When an O atom (bonded to 2 Ga and 1 Zn; 3.32 Å from the defect) at an O vacancy holding two H (charge +2; as one H on metal and a hydroxyl; the missing O was bonded to 2 In and 2 Ga; nearest metals Ga at 1.8 Å, In at 2.0 Å, Ga at 2.4 Å, In at 2.6 Å and In at 3.7 Å) in amorphous InGaZnO4 quenched at 270 K/ps is calculated with DFT (r2SCAN) (remark: not checked against measurements; a learned potential made the glass; without the cell's charged background, about 0.2 eV higher per unit of positive charge; with the core hole its sign may differ), the initial-state O 1s core-level binding energy shift relative to the O average in the defect-free film is -0.17 eV and the initial-state ΔBE(O 1s) vs. the same atom without the defect is 0.14 eV.